DFT results

Q: What does HSE give for As₆Ca₃W₂ (space group No. 139) (remark: without LO-TO splitting)?
A: The ω_max(Γ) is 329 cm-1.